DFT (r2SCAN) run on monoclinic FeMn2VP4 (Cc) finished: volume = 12.4 Å^3/atom